With PBEsol, we obtain for tetragonal NiCuGa2 (I-4m2, No. 119) an average DOS within approximately ±0.2 eV of the Fermi level of 0.358 states/eV per atom, a mean carrier speed at the Fermi energy of 6.572 10⁵ m/s, a shear modulus (VRH average) of 45.04 GPa, an E_VRH of 122.4 GPa, an elastic stiffness constant C11 of 194.7 GPa and an elastic stiffness constant C12 of 142.5 GPa.
With PBEsol, we obtain for rhombohedral MgCd3SSe3 (R3m, No. 160) (biaxial ε∥ = -1%, (0001) plane) (remark: without LO-TO splitting) a highest-frequency Γ mode without LO–TO splitting of 306 cm-1.
With PET-MAD-S 1.6 (machine-learned potential), we obtain for Si5C4Ge (I-4m2) a shear modulus (VRH average) of 105.3 GPa, an E_VRH of 264.7 GPa, an elastic stiffness constant C11 of 346.2 GPa, an elastic stiffness constant C12 of 64.57 GPa, an elastic stiffness constant C13 of 128.3 GPa and an elastic stiffness constant C33 of 299.8 GPa.
Calculations on rhombohedral MgCd4S2Se3 (R3m, No. 160) (under uniaxial strain of -1.5% in the [0001] direction) with PBEsol yield an E(ε) − E(0) of 1.152 meV per atom and a σ_uniaxial (tensile > 0) of -0.925 GPa.
With PBEsol, we obtain for rhombohedral Nb6CN5 (R32, No. 155) a ΔHf of -1.17 eV atom⁻¹.
With r²SCAN, we obtain for rhombohedral Ba4As2BrI (R-3m, No. 166) (remark: without LO-TO splitting) a highest-frequency Γ mode without LO–TO splitting of 165 cm-1.
Calculations on CaSc2O4 (Fd-3m) with PBEsol yield a Hill-averaged Poisson ratio of 0.342, a polycrystalline longitudinal sound velocity of 7.761 km s⁻¹, an isotropic aggregate VS of 3.803 km s⁻¹ and a ΘD (elastic) of 539.3 K.
With vdW-DF, we obtain for Au3VTe4 (P-43m) a minimum optical phonon frequency ω_min at the Γ point (imaginary modes negative) of 13.24 cm-1.
With HISS, we obtain for orthorhombic Hf2ZrPb3 (Cmmm, No. 65) (remark: without LO-TO splitting) a highest-frequency Γ mode without LO–TO splitting of 206 cm-1.
With MS-B86bl, we obtain for cubic Cr6PdPtN2 (Fm-3m, No. 225) a volume of 11.0 Å³/atom.
With HSE06, we obtain for cubic Ti3Pt (Pm-3n, No. 223) (external pressure of 3 GPa) (remark: without LO-TO splitting) a highest-frequency Γ mode without LO–TO splitting of 313 cm-1.
Calculations on monoclinic RbAgAu2Se2 (C2/m, No. 12) with r2SCAN+D3(BJ)-ATM yield a reciprocal of the direction-averaged inverse hole effective mass of 0.442 m0.
Calculations on tetragonal CaCu2Ge2 (I4/mmm, No. 139) with PBEsol yield an average DOS within approximately ±0.2 eV of the Fermi level of 0.306 states/eV per atom, an isotropically averaged Drude plasma energy of 6.043 eV, an unscreened plasma energy in the basal plane of 5.456 eV, a Drude ħω_p (c-axis component) of 7.073 eV, a ρ × λ (directional average) of 12.18 10⁻¹⁶ Ω m² and an in-plane ρλ product of 14.43 10⁻¹⁶ Ω m².
Calculations on orthorhombic LaOsSi3 (Fmm2, No. 42) with PBEsol yield a volume of 17.9 Å³/atom.
Calculations on trigonal RuNiCu (P3m1, No. 156) with MACE-MPA-0 (machine-learned potential) yield a volume of 12.4 Å³/atom.
With PBEsol, we obtain for tetragonal Mg2PtRhCu4 (I4/mmm, No. 139) an average DOS within approximately ±0.4 eV of the Fermi level of 0.356 states/eV per atom, a shear modulus (VRH average) of 65.91 GPa, an E_VRH of 172.0 GPa, a maximum zone-centre vibrational frequency of the computational cell of 335.8 cm-1, a MgRhCu2–MgPtCu2 mixing energy (P4/mmm endmembers as reference) of -0.745 meV per atom and a Hill-averaged Poisson ratio of 0.305.
With PET-OMat-S (machine-learned potential), we obtain for orthorhombic Cd2Mg2SeTe3 (Pmm2, No. 25) a ΔHf of -0.73 eV atom⁻¹.
With HSE06+D3(BJ), we obtain for tetragonal CuH2N (P-421m, No. 113) (remark: doubtful: it relaxed to a cell whose proportions differ from the given one's by over 8%) a calculated minimum vertical band gap of 1.663 eV.
With PBEsol, we obtain for Ga5AsSb4 (R3m) a ΘD (elastic) of 263.6 K.
With HSE06, we obtain for orthorhombic Ca4SeS2Te (Pmmm, No. 47) (remark: without LO-TO splitting) a highest-frequency Γ mode without LO–TO splitting of 267 cm-1.
Calculations on monoclinic Cu3Ni2 (C2/m, No. 12) (constrained to the Mo3Ni2 lattice) with HSE06 yield an average DOS within approximately ±0.2 eV of the Fermi level of 0.455 states/eV per atom.
Calculations on Mg2HgSTe2 (Imm2) with PBEsol yield a minimum optical phonon frequency ω_min at the Γ point (imaginary modes negative) of 24.43 cm-1.
Calculations on monoclinic VPb2Br6 (C2/m, No. 12) with rVV10 yield a ΔHf of -1.14 eV atom⁻¹.
Calculations on tetragonal Li6S2Se (I4/mmm, No. 139) with HSE06 yield a calculated band gap of 4.09 eV.